DFT results

Q: What does hybrid DFT (HSE06) give for Na6PdP2 (R-3m)?
A: The calculated bandgap energy is 0.8 eV.

Q: What does r²SCAN+rVV10 give for triclinic C15H14N4O6 (P-1)?
A: The effective electron mass along a direction 25° from [010] is 8.2 m0 and the electron effective mass at 14° from [011] is 18 m0.

Task: estimate the DFT (r2SCAN) result for monoclinic MgPd4Pt3 (C2/m).
Answer: color coordinate L* 85, CIELAB a* (+ red, − green) 1, b* coordinate in CIELAB colour space 3 and C* 4

Q: What does r²SCAN+rVV10 give for triclinic C14H12N2O3S (P-1)?
A: The average QTAIM charge of C is 0.16 e, the average QTAIM charge of H is 0.12 e, the average QTAIM charge of O is -1.32 e, the average QTAIM charge of N is -1.36 e and the average QTAIM charge of S is 3.11 e.

Q: What does r²SCAN+rVV10 give for NaSrInBr6 (P-31c)?
A: The distance to the convex hull is 40 meV/atom, the cohesion energy is 3.24 eV/atom and the calculated density is 4.04 g/cm³.

Task: estimate the DFT (r2SCAN) result for CoPd4Al5 (P4/mmm).
Answer: saturation magnetization 0.077 T and spin polarisation P(E_F) 3 %

Task: estimate the DFT (r2SCAN) result for tetragonal CaScInGa (P4mm).
Answer: real part of the dielectric constant at a wavelength of 633 nm 0.29 and imaginary part of the dielectric function at 633 nm 24

Task: estimate the r²SCAN+rVV10 shifted to the HSE06 gap result for triclinic C20H32O2Si4 (P-1).
Answer: refractive index n (λ → ∞) 1.68, electronic contribution to the dielectric constant 2.81, n(589 nm) 1.71, long-wavelength Δn 0.203, optical birefringence at 589 nm 0.231 and V-number 30